Al3InAsSb3 in #160, (11-20) slab, 8.7 Å film
functional: rev-vdW-DF2
electron affinity: 4.2 eV

SiO2 in Pna21, (100) surface, 10.2 Å film
functional: GGA-PBEsol
nearest-neighbor distance averaged over all atoms: 1.583 Å
film thickness (nucleus to nucleus): 9.073 Å
minimum nearest-neighbour distance: 1.532 Å

BiGaTe3 in C2/m
functional: PBEsol+D3
DOS near EF (about ±0.4 eV): 0.495 states/eV per atom

Ni4AuCuSn2 in #166, neutral copper antisite on the gold site, 32-atom cell, from the pure elements
functional: GGA-PBE
remark: doubtful: it includes the strain energy of another functional's geometry
energy of formation: -0.4 eV

HfZrTiN3 in #156, oxygen on the nitrogen site (next to 3 Hf and 3 Zr), 1 in 12
functional: SCAN
remark: doubtful: it includes the strain energy of another functional's geometry
energy of substitution: -1.2 eV

In3Al2GaN6 in #157
functional: LAK
remark: doubtful: it includes the strain energy of another functional's geometry
ΔE_mix vs. P3m1 InAlN2 and P3m1 InGaN2: -2.400 meV atom⁻¹

Y2Sc3N5 in C2/m, (100) surface, 19.0 Å film
functional: DFT-LDA
ionization potential (IP): 2.9 eV

Ti2Nb2C3N in I4/mmm
functional: PET-MAD-S 1.6 (machine-learned potential)
average volume per atom: 11 A^3/atom